DFT results

Compound; Symmetry; System; Functional; Result
intermetallic Pt2NiCu9; P-3m1, #164; (0001) facet, 18.8-Å-thick slab; r2SCAN+rVV10; surface energy 1.85 J/m²
MgAg2TiS4; I-4; -; HSE06; formation energy -0.98 eV per atom
MgAg3Zn3; P63/m; -; r2SCAN+D4; density of states within about 0.4 eV of the Fermi level 0.247 states/eV per atom
titanium tantalum germanide (TiTaGe); I4/mmm, #139; Nb replacing Ta (Nb_Ta), 1 in every 10 substituted; r2SCAN-L; density of states within about 0.4 eV of the Fermi level 0.623 states/eV per atom